Relaxed structures from a DFT study of Hf on Si's site at the 90° Shockley partial in Si (Fd-3m)

They can include metastable forms and reference structures, such as a clean host or a free molecule. Learned potentials proposed many of the starting structures, and made any amorphous part.

The defect in the dipole's cell (HfSi575), relaxed in r2SCAN:
576
Lattice="18.8602 -18.9094 0.0129 21.0645 18.9094 -0.0214 0 0 15.3992" pbc="T T T"
Si 19.64 -16.156 0.017
Si 15.068 -12.999 0.014
Si 17.29 -12.205 0.014
Si 23.926 -12.163 0.011
Si 10.527 -9.867 0.009
Si 17.256 -9.841 0.011
Si 19.523 -6.686 0.01
Si 8.258 -5.885 0.01
Si 15.067 -5.893 0.004
Si 21.75 -5.896 0.006
Si 28.345 -5.93 0.022
Si 28.388 -3.585 0.03
Si 15.165 -3.524 0.001
Si 21.854 -3.537 0.008
Si 3.679 -2.76 0.02
Si 24.09 -2.75 0
Si 17.735 -0.385 0.005
Si 1.081 0.392 0.029
Si 34.014 2.704 0.014
Si 7.341 2.788 0.001
Si 20.26 2.753 0.005
Si 13.745 2.896 0.017
Si 29.331 3.43 0.045
Si 22.51 3.547 0.005
Si 36.224 3.546 0.005
Si 15.954 3.608 0.008
Si 29.358 5.827 0.021
Si 16.016 5.943 0.01
Si 22.617 5.904 0.004
Si 31.604 6.641 -0.002
Si 18.226 6.711 0.004
Si 24.861 6.678 0.007
Si 24.89 9.045 0.004
Si 11.647 9.062 -0.009
Si 18.249 9.057 0.006
Si 13.851 9.827 0.026
Si 20.456 9.849 0
Si 27.125 9.827 0.015
Si 20.421 12.204 -0.003
Si 27.101 12.202 0.002
Si 16.021 12.94 -0.011
Si 22.63 12.994 -0.005
Si 22.536 15.352 -0.007
Si 18.104 16.132 -0.011
Si 3.348 -0.402 0.08
Si 7.63 0.425 0.071
Si 13.827 12.159 0.058
Si 30.6 -2.854 0.156
Si 13.348 0.614 0.263
Si 31.137 -0.611 0.66
Si 11.135 0.616 1.254
Si 33.339 -0.611 1.66
Si 20.703 -9.925 1.763
Si 11.718 -3.424 1.806
Si 10.579 2.867 1.76
Si 16.32 -16.152 1.942
Si 18.522 -15.35 1.943
Si 18.419 -12.994 1.934
Si 25.027 -12.962 1.921
Si 13.891 -12.258 1.936
Si 20.646 -12.254 1.912
Si 13.85 -9.862 1.906
Si 27.193 -9.82 1.906
Si 16.075 -9.061 1.908
Si 29.41 -9.096 1.927
Si 9.425 -9.042 1.943
Si 22.855 -9.036 1.914
Si 29.402 -6.776 1.933
Si 16.16 -6.682 1.942
Si 22.84 -6.683 1.928
Si 9.433 -6.638 1.93
Si 18.396 -5.862 1.909
Si 25.056 -5.905 1.923
Si 11.684 -5.823 1.869
Si 25.146 -3.552 1.927
Si 4.833 -3.537 1.949
Si 18.504 -3.508 1.918
Si 33.749 -2.899 1.927
Si 14.055 -2.699 1.907
Si 20.77 -2.743 1.928
Si 21.046 -0.393 1.911
Si 27.615 -0.427 1.884
Si 23.32 0.395 1.862
Si 37.708 0.398 1.914
Si 23.621 2.743 1.918
Si 4.078 2.752 1.932
Si 16.967 2.76 1.938
Si 32.729 3.382 1.93
Si 19.194 3.548 1.934
Si 25.915 3.491 1.915
Si 6.228 3.605 1.904
Si 12.713 3.731 1.921
Si 32.716 5.798 1.92
Si 19.297 5.903 1.93
Si 25.987 5.868 1.921
Si 12.736 6.038 1.931
Si 14.95 6.741 1.935
Si 21.521 6.698 1.929
Si 8.344 6.767 1.862
Si 28.262 9.028 1.939
Si 14.955 9.068 1.946
Si 21.555 9.057 1.927
Si 17.154 9.848 1.93
Si 23.779 9.845 1.926
Si 17.117 12.191 1.928
Si 23.754 12.21 1.924
Si 19.309 12.988 1.923
Si 25.978 13.007 1.927
Si 19.211 15.338 1.915
Si 21.396 16.141 1.916
Si 21.08 18.499 1.926
Si 31.594 -6.011 2.021
Si 27.362 -2.784 1.956
Si 7.057 -2.709 1.956
Si 14.529 -0.371 2.009
Si 4.481 0.408 2.001
Si 16.746 0.406 1.961
Si 30.382 2.645 2.03
Si 28.249 6.628 1.96
Si 31.575 -3.687 2.09
Si 6.793 -0.343 2.107
Si 29.811 0.338 2.322
Si 11.234 -0.342 3.462
Si 34.244 0.325 3.678
Si 9.469 3.683 3.695
Si 26.095 -9.07 3.839
Si 12.768 -9.031 3.847
Si 26.094 -6.742 3.85
Si 12.788 -6.631 3.825
Si 24.102 -2.726 3.848
Si 10.658 -2.648 3.754
Si 24.309 -0.381 3.824
Si 36.562 -0.42 3.784
Si 1.102 0.402 3.846
Si 26.523 0.382 3.776
Si 33.972 2.687 3.829
Si 13.686 2.784 3.828
Si 22.524 3.541 3.845
Si 36.192 3.505 3.836
Si 22.628 5.905 3.848
Si 9.452 6.007 3.764
Si 24.875 6.683 3.844
Si 24.908 9.059 3.846
Si 20.412 12.194 3.848
Si 27.145 12.25 3.847
Si 22.619 12.983 3.846
Si 22.518 15.339 3.841
Si 18.108 16.144 3.838
Si 19.647 -16.148 3.869
Si 21.836 -15.351 3.87
Si 15.042 -13.047 3.859
Si 21.742 -13.002 3.863
Si 17.259 -12.261 3.861
Si 23.931 -12.198 3.857
Si 10.542 -9.872 3.864
Si 17.043 -9.923 3.856
Si 23.897 -9.855 3.855
Hf 19.478 -9.044 3.862
Si 19.551 -6.458 3.854
Si 28.309 -6.04 3.854
Si 15.049 -5.866 3.864
Si 8.32 -5.805 3.864
Si 21.799 -5.838 3.856
Si 28.332 -3.733 3.864
Si 34.817 -3.612 3.88
Si 15.126 -3.489 3.869
Si 21.883 -3.499 3.852
Si 8.31 -3.39 3.854
Si 3.654 -2.77 3.864
Si 17.419 -2.737 3.866
Si 3.334 -0.41 3.87
Si 17.723 -0.388 3.922
Si 13.43 0.427 3.901
Si 19.996 0.399 3.872
Si 26.991 2.706 3.877
Si 20.273 2.751 3.855
Si 7.296 2.891 3.856
Si 15.901 3.558 3.858
Si 29.356 5.822 3.916
Si 15.993 5.909 3.859
Si 31.607 6.634 3.855
Si 18.208 6.689 3.853
Si 11.644 6.773 3.852
Si 18.237 9.039 3.851
Si 11.643 9.093 3.859
Si 13.859 9.817 3.878
Si 20.445 9.838 3.852
Si 27.146 9.858 3.855
Si 13.842 12.139 3.91
Si 16.02 12.955 3.862
Si 30.466 -2.871 4.025
Si 29.326 3.424 3.979
Si 7.704 0.601 4.123
Si 29.91 -0.62 4.53
Si 9.907 0.607 5.124
Si 27.696 -0.613 5.523
Si 10.446 2.851 5.628
Si 11.708 -3.434 5.739
Si 33.412 -0.436 5.716
Si 37.695 0.39 5.704
Si 8.359 6.747 5.714
Si 21.102 18.506 5.742
Si 16.295 -16.162 5.787
Si 18.504 -15.363 5.793
Si 18.408 -13.004 5.795
Si 25.026 -12.947 5.797
Si 20.638 -12.269 5.816
Si 13.936 -12.21 5.785
Si 13.874 -9.83 5.793
Si 27.201 -9.829 5.76
Si 22.84 -9.055 5.799
Si 29.405 -9.065 5.794
Si 9.423 -9.049 5.79
Si 16.097 -9.047 5.81
Si 16.175 -6.678 5.776
Si 22.821 -6.705 5.786
Si 29.398 -6.743 5.802
Si 9.431 -6.647 5.786
Si 31.602 -6.002 5.843
Si 18.41 -5.861 5.806
Si 25.033 -5.94 5.777
Si 11.678 -5.831 5.764
Si 4.817 -3.554 5.78
Si 25.094 -3.603 5.778
Si 18.519 -3.512 5.8
Si 27.303 -2.895 5.77
Si 33.704 -2.797 5.785
Si 7.027 -2.712 5.771
Si 14.016 -2.693 5.819
Si 20.783 -2.743 5.781
Si 21.064 -0.395 5.792
Si 4.319 0.401 5.822
Si 16.588 0.413 5.845
Si 23.304 0.408 5.773
Si 4.082 2.764 5.784
Si 16.954 2.754 5.784
Si 23.6 2.756 5.782
Si 19.19 3.541 5.777
Si 25.875 3.528 5.781
Si 32.854 3.504 5.788
Si 6.237 3.627 5.801
Si 12.659 3.584 5.754
Si 12.704 5.929 5.762
Si 19.295 5.9 5.777
Si 25.971 5.894 5.78
Si 32.78 5.878 5.776
Si 14.916 6.697 5.785
Si 21.523 6.689 5.774
Si 28.227 6.663 5.81
Si 14.938 9.036 5.8
Si 21.555 9.049 5.773
Si 28.253 9.048 5.787
Si 17.145 9.817 5.777
Si 23.779 9.833 5.772
Si 17.121 12.158 5.773
Si 23.75 12.198 5.768
Si 19.305 12.987 5.771
Si 25.971 12.991 5.77
Si 19.215 15.344 5.766
Si 21.403 16.144 5.766
Si 31.579 -3.68 5.898
Si 6.528 -0.378 5.883
Si 14.265 -0.332 5.947
Si 30.632 2.677 5.89
Si 20.69 -9.942 5.96
Si 31.229 0.369 6.177
Si 9.814 -0.374 7.309
Si 26.777 0.331 7.539
Si 10.407 -2.682 7.596
Si 24.454 -0.408 7.64
Si 34.517 0.369 7.601
Si 9.465 3.675 7.587
Si 9.443 5.998 7.641
Si 19.64 -16.156 7.719
Si 21.838 -15.378 7.732
Si 15.068 -12.999 7.715
Si 21.753 -13.032 7.735
Si 17.29 -12.206 7.719
Si 23.925 -12.162 7.712
Si 10.527 -9.867 7.725
Si 17.257 -9.841 7.713
Si 23.935 -9.817 7.722
Si 12.754 -9.052 7.712
Si 26.134 -9.036 7.696
Si 12.809 -6.666 7.677
Si 19.524 -6.687 7.711
Si 26.134 -6.696 7.702
Si 8.257 -5.885 7.71
Si 15.067 -5.893 7.705
Si 21.75 -5.896 7.71
Si 28.345 -5.93 7.723
Si 28.388 -3.585 7.731
Si 34.808 -3.635 7.685
Si 8.184 -3.512 7.698
Si 15.165 -3.525 7.706
Si 21.854 -3.537 7.709
Si 3.679 -2.76 7.719
Si 24.09 -2.75 7.701
Si 17.432 -2.728 7.719
Si 17.735 -0.385 7.72
Si 36.725 -0.413 7.664
Si 1.081 0.391 7.73
Si 19.978 0.405 7.697
Si 27.023 2.692 7.668
Si 34.014 2.704 7.714
Si 7.341 2.789 7.701
Si 20.26 2.753 7.707
Si 13.745 2.895 7.716
Si 29.331 3.43 7.747
Si 22.51 3.547 7.707
Si 36.224 3.546 7.705
Si 15.954 3.608 7.707
Si 29.358 5.827 7.722
Si 16.016 5.943 7.709
Si 22.617 5.904 7.705
Si 31.604 6.641 7.7
Si 11.647 6.74 7.683
Si 18.226 6.711 7.703
Si 24.861 6.678 7.707
Si 24.89 9.045 7.703
Si 11.647 9.062 7.691
Si 18.249 9.057 7.704
Si 13.851 9.827 7.725
Si 20.456 9.849 7.698
Si 27.125 9.827 7.714
Si 20.421 12.204 7.696
Si 27.101 12.202 7.701
Si 16.021 12.94 7.689
Si 22.63 12.994 7.695
Si 22.536 15.352 7.692
Si 18.104 16.132 7.689
Si 19.484 -9.051 7.753
Si 3.349 -0.402 7.782
Si 7.629 0.426 7.771
Si 13.827 12.159 7.757
Si 30.601 -2.854 7.858
Si 13.349 0.614 7.962
Si 31.137 -0.611 8.362
Si 11.135 0.616 8.953
Si 33.341 -0.606 9.362
Si 11.717 -3.423 9.507
Si 10.58 2.867 9.458
Si 16.324 -16.148 9.642
Si 18.525 -15.348 9.644
Si 18.423 -12.991 9.64
Si 25.027 -12.961 9.623
Si 13.894 -12.256 9.638
Si 20.631 -12.202 9.637
Si 13.885 -9.863 9.63
Si 27.204 -9.821 9.615
Si 16.127 -9.063 9.639
Si 29.418 -9.096 9.631
Si 9.417 -9.042 9.649
Si 22.809 -9.041 9.633
Si 29.405 -6.776 9.634
Si 16.166 -6.686 9.639
Si 22.837 -6.69 9.633
Si 9.432 -6.638 9.631
Si 18.414 -5.903 9.636
Si 25.053 -5.908 9.626
Si 11.684 -5.822 9.57
Si 25.142 -3.556 9.628
Si 4.833 -3.538 9.648
Si 18.517 -3.537 9.64
Si 33.75 -2.896 9.629
Si 14.054 -2.699 9.61
Si 20.77 -2.748 9.631
Si 21.047 -0.396 9.614
Si 27.613 -0.428 9.584
Si 23.319 0.391 9.564
Si 37.709 0.401 9.614
Si 4.083 2.743 9.643
Si 23.62 2.741 9.619
Si 16.965 2.765 9.64
Si 32.731 3.384 9.631
Si 19.193 3.55 9.634
Si 25.914 3.489 9.616
Si 6.228 3.605 9.605
Si 12.713 3.731 9.62
Si 32.718 5.799 9.621
Si 19.297 5.904 9.629
Si 25.986 5.866 9.621
Si 12.737 6.038 9.63
Si 14.95 6.742 9.633
Si 21.521 6.699 9.628
Si 8.345 6.766 9.563
Si 28.257 9.027 9.641
Si 14.958 9.068 9.644
Si 21.554 9.058 9.626
Si 17.156 9.848 9.628
Si 23.778 9.845 9.625
Si 17.118 12.191 9.627
Si 23.754 12.21 9.623
Si 19.309 12.988 9.622
Si 25.977 13.006 9.626
Si 19.211 15.338 9.614
Si 21.396 16.14 9.616
Si 21.08 18.499 9.626
Si 20.598 -9.842 9.656
Si 31.596 -6.011 9.721
Si 27.359 -2.786 9.658
Si 7.057 -2.71 9.656
Si 14.529 -0.37 9.71
Si 4.484 0.401 9.704
Si 16.743 0.414 9.667
Si 30.383 2.645 9.732
Si 28.247 6.627 9.661
Si 31.577 -3.686 9.791
Si 6.796 -0.345 9.807
Si 29.809 0.338 10.023
Si 11.232 -0.341 11.161
Si 34.252 0.336 11.378
Si 9.472 3.682 11.394
Si 26.094 -9.069 11.539
Si 12.771 -9.032 11.546
Si 26.096 -6.742 11.55
Si 12.791 -6.632 11.524
Si 24.076 -2.758 11.548
Si 10.655 -2.647 11.453
Si 24.295 -0.403 11.524
Si 36.565 -0.418 11.484
Si 1.103 0.401 11.545
Si 26.513 0.37 11.476
Si 33.985 2.702 11.528
Si 13.685 2.785 11.527
Si 22.523 3.541 11.545
Si 36.209 3.531 11.536
Si 22.627 5.904 11.547
Si 9.454 6.006 11.463
Si 24.874 6.682 11.544
Si 24.903 9.058 11.545
Si 20.412 12.193 11.548
Si 27.143 12.25 11.546
Si 22.619 12.982 11.546
Si 22.517 15.337 11.54
Si 18.109 16.145 11.538
Si 19.648 -16.149 11.569
Si 21.834 -15.348 11.57
Si 15.062 -13.012 11.558
Si 21.736 -12.995 11.562
Si 17.286 -12.215 11.561
Si 23.927 -12.195 11.557
Si 10.541 -9.872 11.563
Si 23.893 -9.851 11.555
Si 17.259 -9.849 11.558
Si 19.484 -9.058 11.559
Si 19.521 -6.697 11.556
Si 28.311 -6.04 11.554
Si 15.054 -5.87 11.563
Si 21.746 -5.902 11.555
Si 8.319 -5.806 11.564
Si 28.332 -3.733 11.563
Si 34.818 -3.611 11.58
Si 15.127 -3.492 11.569
Si 21.849 -3.547 11.551
Si 8.309 -3.392 11.554
Si 3.653 -2.774 11.564
Si 17.42 -2.738 11.566
Si 3.333 -0.416 11.569
Si 17.722 -0.388 11.622
Si 13.428 0.428 11.6
Si 19.995 0.4 11.572
Si 26.985 2.698 11.577
Si 20.272 2.751 11.555
Si 7.299 2.891 11.555
Si 15.899 3.564 11.557
Si 29.353 5.819 11.616
Si 15.992 5.913 11.559
Si 31.605 6.632 11.554
Si 18.208 6.691 11.553
Si 11.646 6.773 11.552
Si 18.238 9.04 11.55
Si 11.652 9.092 11.558
Si 13.866 9.817 11.578
Si 20.445 9.838 11.552
Si 27.14 9.858 11.555
Si 13.844 12.139 11.61
Si 16.021 12.956 11.562
Si 30.466 -2.87 11.725
Si 29.322 3.42 11.679
Si 7.705 0.6 11.823
Si 29.908 -0.62 12.23
Si 9.908 0.607 12.825
Si 27.694 -0.615 13.222
Si 10.447 2.851 13.328
Si 11.707 -3.433 13.437
Si 33.414 -0.431 13.413
Si 37.696 0.393 13.403
Si 8.36 6.746 13.412
Si 21.101 18.507 13.441
Si 16.299 -16.157 13.486
Si 18.507 -15.36 13.491
Si 18.413 -13.001 13.488
Si 25.025 -12.946 13.495
Si 13.937 -12.208 13.482
Si 20.622 -12.212 13.488
Si 20.586 -9.852 13.466
Si 13.907 -9.831 13.469
Si 27.212 -9.83 13.45
Si 22.798 -9.059 13.48
Si 29.413 -9.065 13.489
Si 9.415 -9.049 13.484
Si 16.145 -9.049 13.481
Si 16.18 -6.681 13.478
Si 22.819 -6.712 13.48
Si 29.401 -6.743 13.501
Si 9.43 -6.648 13.484
Si 31.605 -6.001 13.543
Si 18.425 -5.901 13.481
Si 25.03 -5.942 13.475
Si 11.677 -5.83 13.461
Si 4.817 -3.555 13.48
Si 25.09 -3.607 13.477
Si 18.531 -3.54 13.479
Si 27.3 -2.897 13.468
Si 33.705 -2.794 13.483
Si 7.027 -2.714 13.47
Si 14.014 -2.693 13.515
Si 20.782 -2.748 13.478
Si 21.064 -0.398 13.49
Si 4.321 0.394 13.518
Si 16.584 0.42 13.539
Si 23.304 0.405 13.472
Si 4.087 2.755 13.473
Si 16.952 2.759 13.481
Si 23.6 2.754 13.48
Si 19.189 3.543 13.475
Si 25.873 3.527 13.48
Si 32.857 3.506 13.486
Si 6.238 3.627 13.498
Si 12.659 3.585 13.455
Si 12.705 5.929 13.462
Si 19.295 5.901 13.477
Si 25.97 5.892 13.479
Si 32.781 5.879 13.474
Si 14.916 6.698 13.486
Si 21.523 6.689 13.473
Si 28.225 6.663 13.509
Si 14.941 9.037 13.501
Si 21.553 9.049 13.474
Si 28.248 9.048 13.484
Si 17.147 9.817 13.477
Si 23.778 9.833 13.473
Si 17.121 12.158 13.473
Si 23.749 12.197 13.468
Si 19.305 12.987 13.471
Si 25.97 12.991 13.47
Si 19.215 15.343 13.465
Si 21.403 16.144 13.466
Si 31.581 -3.679 13.596
Si 6.529 -0.38 13.582
Si 14.264 -0.331 13.645
Si 30.634 2.677 13.588
Si 31.23 0.37 13.875
Si 9.814 -0.374 15.009
Si 26.777 0.331 15.238
Si 10.407 -2.682 15.296
Si 24.454 -0.408 15.339
Si 34.517 0.37 15.301
Si 9.465 3.675 15.287
Si 9.443 5.998 15.341
Si 21.837 -15.377 15.405
Si 21.752 -13.03 15.394
Si 23.936 -9.817 15.392
Si 12.754 -9.052 15.381
Si 19.483 -9.05 15.372
Si 26.135 -9.037 15.373
Si 12.808 -6.666 15.372
Si 26.134 -6.697 15.397
Si 34.808 -3.635 15.383
Si 8.184 -3.513 15.398
Si 17.432 -2.727 15.389
Si 36.725 -0.413 15.361
Si 19.978 0.405 15.392
Si 27.024 2.692 15.366
Si 11.647 6.74 15.382
